Computed values

1. monoclinic (P21/c) ZrO2 with Al on 6.25% of the cation sites, compensating vacancies on 1.56% of the O sites and uncompensated vacancies on 1.56% of the O sites, stress-free, one quasi-random Zr30Al2O62 cell: HSE06 on r2SCAN+rVV10 geometries (remark: not checked against measurements) HOMO offset relative to the polar orthorhombic Pca2_1 phase, with levels aligned at the anions 0.52 eV, conduction band minimum relative to that of the polar Pca21 phase (aligned at the anions) 0.22 eV
2. monoclinic (P21/c) Hf0.5Zr0.5O2 with La on 6.25% of the cation sites, Sc on 6.25% of the cation sites and compensating vacancies on 3.12% of the O sites, stress-free, one quasi-random Hf14Zr14La2Sc2O62 cell: HSE06 on r2SCAN+rVV10 geometries (remark: not checked against measurements; the polar phase is strongly distorted) HOMO offset relative to the polar orthorhombic Pca2_1 phase, with levels aligned at the anions 0.02 eV, conduction band minimum relative to that of the polar Pca21 phase (aligned at the anions) 0.12 eV
3. monoclinic (P21/c) ZrO2 with Sc on 3.12% of the cation sites and F on 1.56% of the anion sites, stress-free, one quasi-random Zr31ScO63F cell: HSE06 on r2SCAN+rVV10 geometries (remark: not checked against measurements) HOMO offset relative to the polar orthorhombic Pca2_1 phase, with levels aligned at the anions 0.00 eV, conduction band minimum relative to that of the polar Pca21 phase (aligned at the anions) -0.28 eV
4. tetragonal (P42/nmc) HfO2 with Al on 12.5% of the cation sites and compensating vacancies on 3.12% of the O sites, with the dopants clustered on neighbouring sites, unstrained Hf₂₈Al₄O₆₂ supercell: HSE06 on r2SCAN+rVV10 geometries (remark: not checked against measurements; the tetragonal cell is distorted, and is tetragonal only on average) HOMO offset relative to the polar orthorhombic Pca2_1 phase, with levels aligned at the anions -0.07 eV, conduction band minimum relative to that of the polar Pca21 phase (aligned at the anions) 0.37 eV
5. Ce-doped antipolar orthorhombic Pbca HfO₂ with 18.8% of the cation sites occupied by Ce, fully relaxed Hf₂₆Ce₆O₆₄ supercell, one special quasi-random structure: HSE06 on r2SCAN+rVV10 geometries (remark: not checked against measurements) HOMO offset relative to the polar orthorhombic Pca2_1 phase, with levels aligned at the anions -0.09 eV, conduction band minimum relative to that of the polar Pca21 phase (aligned at the anions) 0.01 eV
6. antipolar HfO₂ (orthorhombic, Pbca, No. 61) with cation-site occupancies of 12.5% Al and 6.25% Ti and a compensating O-site vacancy fraction of 3.12%, fully relaxed Hf₂₆Al₄Ti₂O₆₂ supercell, one special quasi-random structure: HSE06 on r2SCAN+rVV10 geometries (remark: not checked against measurements; the polar phase is strongly distorted) HOMO offset relative to the polar orthorhombic Pca2_1 phase, with levels aligned at the anions -0.02 eV, conduction band minimum relative to that of the polar Pca21 phase (aligned at the anions) -0.11 eV
7. monoclinic (P21/c) Hf0.5Zr0.5O2 with Te on 6.25% of the cation sites, stress-free, one quasi-random Hf15Zr15Te2O64 cell: HSE06 on r2SCAN+rVV10 geometries (remark: not checked against measurements) HOMO offset relative to the polar orthorhombic Pca2_1 phase, with levels aligned at the anions -0.10 eV, conduction band minimum relative to that of the polar Pca21 phase (aligned at the anions) -0.22 eV
8. antipolar Hf₀.₅Zr₀.₅O₂ (orthorhombic, Pbca, No. 61) with cation-site occupancies of 12.5% Gd and 6.25% Ti and a compensating O-site vacancy fraction of 3.12%, fully relaxed Hf₁₃Zr₁₃Gd₄Ti₂O₆₂ supercell, one special quasi-random structure: HSE06 on r2SCAN+rVV10 geometries (remark: not checked against measurements; the polar phase is strongly distorted; 4f levels left out) HOMO offset relative to the polar orthorhombic Pca2_1 phase, with levels aligned at the anions -0.02 eV, conduction band minimum relative to that of the polar Pca21 phase (aligned at the anions) -0.17 eV
9. antipolar HfO₂ (orthorhombic, Pbca, No. 61) with cation-site occupancies of 12.5% Al and 6.25% Ge and a compensating O-site vacancy fraction of 3.12%, fully relaxed Hf₂₆Al₄Ge₂O₆₂ supercell, one special quasi-random structure: HSE06 on r2SCAN+rVV10 geometries (remark: not checked against measurements; the polar phase is strongly distorted) HOMO offset relative to the polar orthorhombic Pca2_1 phase, with levels aligned at the anions 0.04 eV, conduction band minimum relative to that of the polar Pca21 phase (aligned at the anions) 0.35 eV
10. Te-doped antipolar orthorhombic Pbca HfO₂ with 6.25% of the cation sites occupied by Te, fully relaxed Hf₃₀Te₂O₆₄ supercell, one special quasi-random structure: HSE06 on r2SCAN+rVV10 geometries (remark: not checked against measurements) HOMO offset relative to the polar orthorhombic Pca2_1 phase, with levels aligned at the anions 0.04 eV, conduction band minimum relative to that of the polar Pca21 phase (aligned at the anions) -0.19 eV
11. nonpolar orthorhombic Pbcn polymorph of HfO₂ at cation fractions of 3.12% In and 3.12% Ta, fully relaxed Hf₃₀InTaO₆₄ supercell, one special quasi-random structure: HSE06 on r2SCAN+rVV10 geometries (remark: not checked against measurements) HOMO offset relative to the polar orthorhombic Pca2_1 phase, with levels aligned at the anions -0.36 eV, conduction band minimum relative to that of the polar Pca21 phase (aligned at the anions) 0.24 eV
12. tetragonal (P42/nmc) HfO₂ doped with Si on 6.25% of the cation sites, plus uncompensated vacancies on 3.12% of the O sites, fully relaxed Hf₃₀Si₂O₆₂ supercell, one special quasi-random structure: HSE06 on r2SCAN+rVV10 geometries (remark: not checked against measurements) HOMO offset relative to the polar orthorhombic Pca2_1 phase, with levels aligned at the anions 0.00 eV, conduction band minimum relative to that of the polar Pca21 phase (aligned at the anions) -0.37 eV
13. monoclinic (P21/c) HfO2 with Al on 6.25% of the cation sites, compensating vacancies on 1.56% of the O sites and uncompensated vacancies on 1.56% of the O sites, stress-free, one quasi-random Hf30Al2O62 cell: HSE06 on r2SCAN+rVV10 geometries (remark: not checked against measurements) HOMO offset relative to the polar orthorhombic Pca2_1 phase, with levels aligned at the anions -0.43 eV, conduction band minimum relative to that of the polar Pca21 phase (aligned at the anions) 0.11 eV
14. monoclinic (P21/c) Hf₀.₅Zr₀.₅O₂ where Al and Si occupy 12.5% and 6.25% of the cation sites and compensating vacancies occupy 3.12% of the O sites, fully relaxed Hf₁₃Zr₁₃Al₄Si₂O₆₂ supercell, one special quasi-random structure: HSE06 on r2SCAN+rVV10 geometries (remark: not checked against measurements; the polar phase is strongly distorted) HOMO offset relative to the polar orthorhombic Pca2_1 phase, with levels aligned at the anions 0.01 eV, conduction band minimum relative to that of the polar Pca21 phase (aligned at the anions) 0.70 eV
15. non-polar orthorhombic Hf₀.₂₅Zr₀.₇₅O₂ (space group Pbcn) doped with 3.12 cat.% Ce, fully relaxed Zr₂₄Hf₇CeO₆₄ supercell, one special quasi-random structure: HSE06 on r2SCAN+rVV10 geometries (remark: not checked against measurements) HOMO offset relative to the polar orthorhombic Pca2_1 phase, with levels aligned at the anions -0.32 eV, conduction band minimum relative to that of the polar Pca21 phase (aligned at the anions) -0.12 eV
16. monoclinic (P21/c) ZrO₂ with Ta on 3.12% of cation sites and N on 1.56% of anion sites, fully relaxed Zr₃₁TaO₆₃N supercell, one special quasi-random structure: HSE06 on r2SCAN+rVV10 geometries (remark: not checked against measurements) HOMO offset relative to the polar orthorhombic Pca2_1 phase, with levels aligned at the anions -0.06 eV, conduction band minimum relative to that of the polar Pca21 phase (aligned at the anions) -0.19 eV
17. antipolar orthorhombic (Pbca) HfO₂ with Y on 6.25% of cation sites, compensating vacancies on 1.56% and uncompensated vacancies on 1.56% of O sites, fully relaxed Hf₃₀Y₂O₆₂ supercell, one special quasi-random structure: HSE06 on r2SCAN+rVV10 geometries (remark: not checked against measurements) HOMO offset relative to the polar orthorhombic Pca2_1 phase, with levels aligned at the anions 0.40 eV, conduction band minimum relative to that of the polar Pca21 phase (aligned at the anions) 0.46 eV
18. Si-doped m-HfO₂ (P21/c), 9.38 cat% Si, fully relaxed Hf₂₉Si₃O₆₄ supercell, one special quasi-random structure: HSE06 on r2SCAN+rVV10 geometries (remark: not checked against measurements; the polar phase is strongly distorted; the monoclinic phase is strongly distorted) HOMO offset relative to the polar orthorhombic Pca2_1 phase, with levels aligned at the anions 0.02 eV, conduction band minimum relative to that of the polar Pca21 phase (aligned at the anions) -0.13 eV
19. Pbcn-phase HfO₂ with Mg substituting 3.12% of the cations, compensated by O vacancies at 1.56% of O sites, fully relaxed Hf₃₁MgO₆₃ supercell, one special quasi-random structure: HSE06 on r2SCAN+rVV10 geometries (remark: not checked against measurements) HOMO offset relative to the polar orthorhombic Pca2_1 phase, with levels aligned at the anions -0.32 eV, conduction band minimum relative to that of the polar Pca21 phase (aligned at the anions) -0.16 eV
20. tetragonal (P42/nmc) ZrO₂:Ca with Ca at a cation-site fraction of 9.38% and compensating V_O at an O-site fraction of 4.69%, fully relaxed Zr₂₉Ca₃O₆₁ supercell, one special quasi-random structure: HSE06 on r2SCAN+rVV10 geometries (remark: not checked against measurements; the polar phase is strongly distorted) HOMO offset relative to the polar orthorhombic Pca2_1 phase, with levels aligned at the anions -0.11 eV, conduction band minimum relative to that of the polar Pca21 phase (aligned at the anions) 0.47 eV
21. Al/F co-doped o-HfO₂ (nonpolar Pbcn, Al on 3.12% of cation sites, F on 1.56% of anion sites), fully relaxed Hf₃₁AlO₆₃F supercell, one special quasi-random structure: HSE06 on r2SCAN+rVV10 geometries (remark: not checked against measurements) HOMO offset relative to the polar orthorhombic Pca2_1 phase, with levels aligned at the anions -0.31 eV, conduction band minimum relative to that of the polar Pca21 phase (aligned at the anions) -0.02 eV
22. tetragonal (P42/nmc) HfO₂ co-doped with Al on 6.25% and Ce on 3.12% of the cation sites, with compensating vacancies on 1.56% of the O sites, fully relaxed Hf₂₉Al₂CeO₆₃ supercell, one special quasi-random structure: HSE06 on r2SCAN+rVV10 geometries (remark: not checked against measurements; the tetragonal cell is distorted, and is tetragonal only on average) HOMO offset relative to the polar orthorhombic Pca2_1 phase, with levels aligned at the anions -0.14 eV, conduction band minimum relative to that of the polar Pca21 phase (aligned at the anions) 0.40 eV
23. monoclinic (P21/c) ZrO₂ where Y and Ga occupy 6.25% and 6.25% of the cation sites and compensating vacancies occupy 3.12% of the O sites, fully relaxed Zr₂₈Y₂Ga₂O₆₂ supercell, one special quasi-random structure: HSE06 on r2SCAN+rVV10 geometries (remark: not checked against measurements) HOMO offset relative to the polar orthorhombic Pca2_1 phase, with levels aligned at the anions -0.02 eV, conduction band minimum relative to that of the polar Pca21 phase (aligned at the anions) 0.09 eV
24. Si-doped tetragonal ZrO₂ (P42/nmc) with 3.12% of the cation sites substituted, fully relaxed Zr₃₁SiO₆₄ supercell, one special quasi-random structure: HSE06 on r2SCAN+rVV10 geometries (remark: not checked against measurements) HOMO offset relative to the polar orthorhombic Pca2_1 phase, with levels aligned at the anions -0.12 eV, conduction band minimum relative to that of the polar Pca21 phase (aligned at the anions) 0.08 eV